DFT results

Q: What does r2SCAN, with independent particles give for orthorhombic Ni<sub>4</sub>B<sub>3</sub>?
A: The film extinction coefficient at 365 nm is 2.16 and the n (film, λ = 365 nm) is 2.28.